With DFT-r2SCAN, we obtain for Pa2Co2Al (P4/mbm, tetragonal) an average volume per atom of 17.6 A^3/atom. With r2SCAN+rVV10, without spin-orbit coupling, over all directions, we obtain for Ca3BN3 (P4/mmm) a CBM effective mass of 0.41 m_0. With G0W0 from r2SCAN, we obtain for RbBa2Bi2O7 (I4/mmm, tetragonal) a band narrowing at E_F from r2SCAN to G0W0 of -11 %, a r2SCAN+G0W0 occupied QP bandwidth of 6.42 eV and a quasiparticle residue Z_F at the Fermi surface in G₀W₀ starting from r2SCAN of 0.631. Calculations on cubic K2Sn2O3 with DFT-HSE06 yield a theoretical E_g^dir of 1.79 eV.